HSE06 gives CdPa2O6 in P-31m, no. 162 a computed band gap of 4.59 eV.
HSE06 predicts that B2SeS in P21/m, no. 11 has a computed band gap of 3.42 eV.
HSE06 predicts that Zn7Sb16TeF64 in C2/m has a computed band gap of 2.67 eV.
HSE06 predicts that K2NaInSb2 in Ibam has a computed band gap of 1.16 eV.
r²SCAN gives GaCrO3 in C2/m, no. 12 a computed band gap of 2.64 eV.
PBEsol predicts that BaGaAlO4 in P63, no. 173 has a computed band gap of 3.56 eV.
HSE06 gives V2O4(SeO3) in P212121, no. 19 a computed band gap of 4.27 eV.
HSE06 predicts that ZrBr2 in P-1, no. 2 has a computed band gap of 1.05 eV.
HSE06 predicts that Ag20Ge10OS20 in P-1, no. 2 has a computed band gap of 1.46 eV.
DD-r2SCANH with spin-orbit coupling predicts that ZnBe3Te4 in Pmn21 has a computed band gap of 2.61 eV.
r²SCAN gives Mg6VMn3Fe5H30 in P1, no. 1 a computed band gap of 0.74 eV.
HSE06 predicts that AgB3O5 in P-62c, no. 190 has a computed band gap of 4.32 eV.
HSE06 gives Zn2PI in I-42d, no. 122 a computed band gap of 2.85 eV.
HSE06 predicts that BPH in P63mc has a computed band gap of 3.04 eV.
r²SCAN gives Zn9In(CN2)10 in P1, no. 1 (no spin) a computed band gap of 2.52 eV.
r2SCAN+rVV10 predicts that GeSe2 in Fd-3m, no. 227 has a computed band gap of 0.00 eV. In the lab, GeSe2 (amorphous) shows an optical gap of 2.2 eV (optical absorption).